First-principles data

| Crystal | System | Method | Remark | Result |
|---|---|---|---|---|
| Si in place of one Ru atom 4.2 Å below the Ru/Si-terminated CsCl-type RuSi(110) surface | - | RPBE on rescaled rev-vdW-DF2 geometries | the same calculation in rev-vdW-DF2 missed its lab check on pure metals | formation energy of substitutional Si on the Ru site (referenced to the elemental solids) 3.34 eV |
| P in place of one Ir atom in the top plane of the Ir(100) surface | P relaxes off the site | BEEF-vdW on rescaled rev-vdW-DF2 geometries | the same calculation in rev-vdW-DF2 missed its lab check on pure metals; the real surface reconstructs, unlike this one | P-on-Ir defect formation energy E_f (chemical potentials: gas-phase PH3 − 3/2 H2 for P, elemental solid for Ir) -1.84 eV; segregation energy E_seg with respect to the same type of site at a depth of 3.8 Å (negative if this site is favoured) -3.06 eV |
| Al in place of one Ni atom 0.5 Å below the Ni/Si-terminated NiSi(111) surface | axes b < a < c | rev-vdW-DF2 | this method missed its lab check on pure metals | energy to replace one nickel atom with aluminum, using solid aluminum and ferromagnetic solid nickel as reservoirs 0.36 eV; segregation energy E_seg with respect to the same type of site at a depth of 4.0 Å (negative if this site is favoured) -1.53 eV |
| Cl in place of one Si atom in the top plane of the Si/Ti-terminated C54-TiSi2(131) surface | lattice parameters a < b < c, Cl moves off the lattice site on relaxation | RPBE on rescaled rev-vdW-DF2 geometries | the same calculation in rev-vdW-DF2 missed its lab check on pure metals | substitutional formation energy E_f (μ_Cl from gaseous HCl minus 1/2 H2, μ_Si from bulk solid Si) -1.27 eV; segregation energy E_seg with respect to the same type of site at a depth of 4.6 Å (negative if this site is favoured) -3.56 eV |
| (111) face of aluminum with one silver atom incorporated substitutionally in its first atomic layer | - | rev-vdW-DF2 | this method missed its lab check on pure metals | formation energy of substitutional Ag on the Al site (referenced to the elemental solids) -0.10 eV; segregation energy E_seg with respect to the same type of site at a depth of 4.7 Å (negative if this site is favoured) -0.20 eV |
| W_Ni in NiSi2(111) (Si-terminated, site depth 3.8 Å) | - | rev-vdW-DF2 | this method missed its lab check on pure metals | energy to replace one nickel atom with tungsten, using solid tungsten and ferromagnetic solid nickel as reservoirs 2.36 eV |
| Al in place of one Mo atom in the top plane of the Mo(111) surface | - | RPBE on rescaled rev-vdW-DF2 geometries | the same calculation in rev-vdW-DF2 missed its lab check on pure metals | formation energy of substitutional Al on the Mo site (referenced to the elemental solids) -1.17 eV; segregation energy E_seg with respect to the same type of site at a depth of 5.2 Å (negative if this site is favoured) -1.07 eV |
| P_Rh in RhSi(011) (structure type MnP, Si termination, depth 0.8 Å) | P relaxes to an off-site position, axes chosen so that b < a < c | BEEF-vdW on rescaled rev-vdW-DF2 geometries | the same calculation in rev-vdW-DF2 missed its lab check on pure metals; metastable, as the impurity lies lower away from the site | P-on-Rh defect formation energy E_f (chemical potentials: gas-phase PH3 − 3/2 H2 for P, elemental solid for Rh) 1.69 eV |
| Mo in place of one Pt atom in the top plane of the Pt(111) surface | - | BEEF-vdW on rescaled rev-vdW-DF2 geometries | the same calculation in rev-vdW-DF2 missed its lab check on pure metals | formation energy of substitutional Mo on the Pt site (referenced to the elemental solids) -0.64 eV; segregation energy E_seg with respect to the same type of site at a depth of 4.6 Å (negative if this site is favoured) 1.02 eV |
| Ag-substituted NbSi2(10-12) (Si-terminated, one Si → Ag, site depth 0.4 Å) | - | rev-vdW-DF2 | this method missed its lab check on pure metals | formation energy of substitutional Ag on the Si site (referenced to the elemental solids) 1.12 eV; segregation energy E_seg with respect to the same type of site at a depth of 4.1 Å (negative if this site is favoured) -1.26 eV |
| substitutional Ga on the Ta site in amorphous TaN | mean of the per-site values | PBEsol on r2SCAN geometries | not checked against measurements; a learned potential made the glass | substitution energy relative to bulk Ga and bulk Ta 2.23 eV |
| one Sc atom occupying the Al lattice site 2.5 Å below the Al/Sc-terminated (111) face of Al3Sc | - | RPBE on rescaled rev-vdW-DF2 geometries | the same calculation in rev-vdW-DF2 missed its lab check on pure metals | formation energy of substitutional Sc on the Al site (referenced to the elemental solids) 0.66 eV; segregation energy E_seg with respect to the same type of site at a depth of 4.9 Å (negative if this site is favoured) -0.08 eV |
| Al-substituted ZrSi2(021) (Si-terminated, one Si → Al, site depth 0.4 Å) | axes c < a < b | BEEF-vdW on rescaled rev-vdW-DF2 geometries | the same calculation in rev-vdW-DF2 missed its lab check on pure metals | formation energy of substitutional Al on the Si site (referenced to the elemental solids) 0.45 eV; segregation energy E_seg with respect to the same type of site at a depth of 5.3 Å (negative if this site is favoured) 0.17 eV |
| Cu-substituted TaSi2(10-12) (Si-terminated, one Si → Cu, site depth 1.9 Å) | - | rev-vdW-DF2 | this method missed its lab check on pure metals | formation energy of substitutional Cu on the Si site (referenced to the elemental solids) 1.40 eV; segregation energy E_seg with respect to the same type of site at a depth of 4.2 Å (negative if this site is favoured) 0.12 eV |
| substitutional W on the Ta site in amorphous Ta75Si25 | mean of the per-site values | RPBE on r2SCAN geometries | not checked against measurements; a learned potential made the glass | substitution energy relative to bulk W and bulk Ta 0.10 eV |
| one substitutional tantalum atom on the molybdenum sublattice 1.7 Å below the hexagonal MoSi2(10-11) surface terminated by silicon | - | r2SCAN+rVV10 on rescaled rev-vdW-DF2 geometries | the same calculation in rev-vdW-DF2 missed its lab check on pure metals | formation energy of substitutional Ta on the Mo site (referenced to the elemental solids) -0.07 eV; segregation energy E_seg with respect to the same type of site at a depth of 4.6 Å (negative if this site is favoured) -0.16 eV |
| Ta_Cu defect 3.6 Å below the Cu(100) surface | - | rev-vdW-DF2 | this method missed its lab check on pure metals | formation energy of substitutional Ta on the Cu site (referenced to the elemental solids) 1.19 eV; segregation energy E_seg with respect to the same type of site at a depth of 5.4 Å (negative if this site is favoured) 0.11 eV |
| Mo in place of one N atom 4.3 Å below the TiN(100) surface | optimized geometry has Mo off its nominal site | rev-vdW-DF2 | this method missed its lab check on pure metals | substitution energy (Mo taken from solid Mo, N returned to gaseous NH3 minus 3/2 H2) 10.02 eV |
| Ir_Ru in RuAl(100) (Al-terminated, site depth 4.3 Å) | - | rev-vdW-DF2 | this method missed its lab check on pure metals; run without spin, though it may be magnetic | formation energy of substitutional Ir on the Ru site (referenced to the elemental solids) -0.86 eV |
| Al substituting for one Ti atom at a depth of 3.1 Å in Si/Ti-terminated TiSi(210) | axes b < c < a | RPBE on rescaled rev-vdW-DF2 geometries | the same calculation in rev-vdW-DF2 missed its lab check on pure metals | formation energy of substitutional Al on the Ti site (referenced to the elemental solids) 2.44 eV; segregation energy E_seg with respect to the same type of site at a depth of 5.1 Å (negative if this site is favoured) -0.20 eV |
| C_W defect 1.5 Å below the W(100) surface | optimized geometry has C off its nominal site | rev-vdW-DF2 | this method missed its lab check on pure metals; metastable, as a structure with a displaced host atom lies over 1 eV lower | formation energy of substitutional C at the W site with respect to CH4(g) − 2 H2(g) and W(s) 1.64 eV; segregation energy E_seg with respect to the same type of site at a depth of 4.6 Å (negative if this site is favoured) -2.39 eV |
| As_Mo in Mo3Si(110) (Si-terminated, site depth 2.4 Å) | - | rev-vdW-DF2 | this method missed its lab check on pure metals | As-on-Mo defect formation energy E_f (chemical potentials: gas-phase AsH3 − 3/2 H2 for As, elemental solid for Mo) 1.03 eV; segregation energy E_seg with respect to the same type of site at a depth of 4.1 Å (negative if this site is favoured) 0.09 eV |
| substitutional In on the Si site 3.1 Å below the Ni-terminated δ-Ni2Si(100) surface | b < a < c setting | RPBE on rescaled rev-vdW-DF2 geometries | the same calculation in rev-vdW-DF2 missed its lab check on pure metals; the clean slab may be magnetic | In-on-Si defect formation energy E_f (chemical potentials: gas-phase InH3 − 3/2 H2 for In, elemental solid for Si) 0.31 eV |
| I in place of one Ni atom in the top plane of the ferromagnetic Ni(111) surface | optimized geometry has I off its nominal site | BEEF-vdW on rescaled rev-vdW-DF2 geometries | the same calculation in rev-vdW-DF2 missed its lab check on pure metals | substitution energy with I referenced to HI(g) − ½ H2(g) and Ni to ferromagnetic bulk Ni -1.05 eV; segregation energy E_seg with respect to the same type of site at a depth of 4.0 Å (negative if this site is favoured) -3.39 eV |